crystal & space group & case & method & lattice constant a [Å] & lattice constant c [Å] & mean distance from the doped site to its 11 nearest neighbours [Å] & change in volume per atom [%] \\
\hline
NpH3 & No. 164 & La at the Np position (La(Np)), 1 out of 12 & PBEsol & 3.650 & 6.521 & 2.373 & 2.473 \\